Formula, Symmetry, Case, Theory, Work function [eV]
tetragonal ThNdSb2(100) surface, I41/amd, -, r2SCAN+rVV10, 3.42
CaAgZn, Pnma, (101) surface, DFT (r2SCAN), 2.97
monoclinic CuRh2Pr2(112) surface, C2/c, -, DFT (r2SCAN), 3.14
Pd4Ag3, R-3m, (10-14) surface, DFT (r2SCAN), 4.79